Cu<sub>2</sub>HgSiTe<sub>3</sub>Se [Cm] | r²SCAN+rVV10 | shear modulus 23.8 GPa | Young's modulus 63.0 GPa | Poisson ratio 0.32 | density 6.49 g/cm³ | hydrostatic bulk modulus 59.2 GPa | universal anisotropy index 0.91
Ti<sub>4</sub>Mo<sub>2</sub>C<sub>3</sub>P<sub>3</sub> [C2/c] | DFT-r2SCAN | shear modulus 147 GPa | Young's modulus 359 GPa | Poisson ratio 0.22 | density 5.68 g/cm³ | hydrostatic bulk modulus 215 GPa | universal anisotropy index 0.34
hexagonal NdRu3B2 [No. 191] | DFT-r2SCAN | shear modulus 109 GPa | Young's modulus 282 GPa | Poisson ratio 0.29 | density 9.68 g/cm³ | hydrostatic bulk modulus 229 GPa | universal anisotropy index 0.03
LaPd<sub>6</sub>As<sub>4</sub> [P-6m2] | DFT-r2SCAN | shear modulus 28.1 GPa | Young's modulus 78.7 GPa | Poisson ratio 0.40 | density 9.38 g/cm³ | hydrostatic bulk modulus 133 GPa | universal anisotropy index 0.26
ordered Hf<sub>0.5</sub>Zr<sub>1.5</sub>Sn [P-4m2] | DFT-r2SCAN | shear modulus 37.9 GPa | Young's modulus 102 GPa | Poisson ratio 0.34 | density 8.34 g/cm³ | hydrostatic bulk modulus 106 GPa | universal anisotropy index 2.8
Sc<sub>6</sub>As<sub>2</sub>Te<sub>3</sub>Se [C2/m] | DFT-r2SCAN | shear modulus 49.4 GPa | Young's modulus 122 GPa | Poisson ratio 0.24 | density 5.32 g/cm³ | hydrostatic bulk modulus 76.8 GPa | universal anisotropy index 0.57
Zn4MnSe5 [I-4] | r²SCAN+rVV10 | shear modulus 25.4 GPa | Young's modulus 67.4 GPa | Poisson ratio 0.33 | density 5.15 g/cm³ | hydrostatic bulk modulus 65.1 GPa | universal anisotropy index 0.85; vs experiment: Zn0.8Mn0.2Se (alloy, wurtzite, P63mc): density = 5.0685 g/cm³ (X-ray density, X-ray diffraction)
Y<sub>4</sub>PdAl<sub>12</sub> [Im-3m] | DFT-r2SCAN | shear modulus 66.9 GPa | Young's modulus 160 GPa | Poisson ratio 0.20 | density 4.07 g/cm³ | hydrostatic bulk modulus 87.6 GPa | universal anisotropy index 0.01
NbPt<sub>4</sub>Zn<sub>3</sub> [P4/mmm] | DFT-r2SCAN | shear modulus 82.9 GPa | Young's modulus 219 GPa | Poisson ratio 0.32 | density 15.1 g/cm³ | hydrostatic bulk modulus 206 GPa | universal anisotropy index 0.54
NaHgPO<sub>4</sub> [Cmcm] | DFT-r2SCAN | shear modulus 36.0 GPa | Young's modulus 93.4 GPa | Poisson ratio 0.30 | density 5.95 g/cm³ | hydrostatic bulk modulus 67.0 GPa | universal anisotropy index 1.6
Zr<sub>5</sub>Sn<sub>3</sub>Si [P6<sub>3</sub>/mcm] | DFT-r2SCAN | shear modulus 79.2 GPa | Young's modulus 194 GPa | Poisson ratio 0.22 | density 7.29 g/cm³ | hydrostatic bulk modulus 117 GPa | universal anisotropy index 0.01
Cd4Be3Si3O12Te [P-43n] | DFT-r2SCAN | shear modulus 43.8 GPa | Young's modulus 117 GPa | Poisson ratio 0.34 | density 4.61 g/cm³ | hydrostatic bulk modulus 121 GPa | universal anisotropy index 0.18
Ta<sub>4</sub>W<sub>3</sub>Mn [P4/mmm] | DFT-r2SCAN | shear modulus 91.1 GPa | Young's modulus 244 GPa | Poisson ratio 0.34 | density 17 g/cm³ | hydrostatic bulk modulus 255 GPa | universal anisotropy index 0.15
Ba<sub>2</sub>Ag<sub>5</sub>Zn<sub>5</sub> [Amm2] | DFT-r2SCAN | shear modulus 20.0 GPa | Young's modulus 53.6 GPa | Poisson ratio 0.34 | density 7.35 g/cm³ | hydrostatic bulk modulus 55.9 GPa | universal anisotropy index 0.23
Mn<sub>3</sub>CoPt<sub>12</sub> [P4/mmm] | DFT-r2SCAN | shear modulus 90.8 GPa | Young's modulus 241 GPa | Poisson ratio 0.33 | density 17.9 g/cm³ | hydrostatic bulk modulus 232 GPa | universal anisotropy index 0.40
YInF<sub>6</sub> [Fm-3m] | DFT-r2SCAN | shear modulus 33.2 GPa | Young's modulus 88.2 GPa | Poisson ratio 0.33 | density 3.45 g/cm³ | hydrostatic bulk modulus 86.3 GPa | universal anisotropy index 8.0
CoMnAlO<sub>4</sub> [P4<sub>1</sub>22] | r²SCAN+U | shear modulus 78.7 GPa | Young's modulus 208 GPa | Poisson ratio 0.33 | density 4.94 g/cm³ | hydrostatic bulk modulus 199 GPa | universal anisotropy index 0.57
SrPtN [P4<sub>2</sub>/mmc] | DFT-r2SCAN | shear modulus 48.9 GPa | Young's modulus 128 GPa | Poisson ratio 0.30 | density 8.74 g/cm³ | hydrostatic bulk modulus 97.8 GPa | universal anisotropy index 2.0
Sr3ZnAl3Ge2 [P-62m] | DFT-r2SCAN | shear modulus 30.6 GPa | Young's modulus 76.6 GPa | Poisson ratio 0.25 | density 4.32 g/cm³ | hydrostatic bulk modulus 51.0 GPa | universal anisotropy index 1.0
Mg<sub>2</sub>AgGe<sub>2</sub> [P4/mbm] | DFT-r2SCAN | shear modulus 22.4 GPa | Young's modulus 60.4 GPa | Poisson ratio 0.35 | density 5.24 g/cm³ | hydrostatic bulk modulus 67.2 GPa | universal anisotropy index 1.2
DyAsS [Pnma] | DFT-r2SCAN | shear modulus 62.1 GPa | Young's modulus 152 GPa | Poisson ratio 0.22 | density 7.22 g/cm³ | hydrostatic bulk modulus 90.6 GPa | universal anisotropy index 0.46
HfCu [P4/nmm] | DFT-r2SCAN | shear modulus 58.3 GPa | Young's modulus 153 GPa | Poisson ratio 0.31 | density 12.1 g/cm³ | hydrostatic bulk modulus 136 GPa | universal anisotropy index 0.35
PtCr<sub>2</sub>Te<sub>6</sub> [P-31m] | r²SCAN+rVV10 | shear modulus 12.8 GPa | Young's modulus 34.6 GPa | Poisson ratio 0.35 | density 7.54 g/cm³ | hydrostatic bulk modulus 35.1 GPa | universal anisotropy index 2.2
CaMn<sub>5</sub>Cl<sub>12</sub> [C2/m] | r²SCAN+U+rVV10 | shear modulus 12.2 GPa | Young's modulus 31.1 GPa | Poisson ratio 0.27 | density 2.90 g/cm³ | hydrostatic bulk modulus 19.8 GPa | universal anisotropy index 2.4